DFT results

## aqueous cleavage of the Si-Sb bond of Si(OH)3-SbH2 (a cluster model of antimony-doped silicon) by water, 3 further explicit waters, in pure water, associative path
ωB97M-V/SMD//B3LYP-D4 results
remark: this method missed its lab check
electronic energy of the product complex relative to the separated reactants: -113.6 kJ/mol